DFT results

When YCrRh6 (P4/mmm) is calculated with r²SCAN, the bulk modulus B$_0$ is 213 GPa.
When Pt$_2$CuAl$_4$ (R$\bar{3}$m) is calculated with SevenNet-0 (machine-learned potential), the bulk modulus B$_0$ is 138 GPa.
When RhGa$_2$ (P4/mmm) is calculated with MACE-MPA-0 (machine-learned potential), the bulk modulus B$_0$ is 121 GPa.
We ran PET-OMAD-S (machine-learned potential) on Cu$_4$Cd$_3$GeBi$_4$ (P$\bar{4}$3m) and found that its bulk modulus B$_0$ is 67 GPa.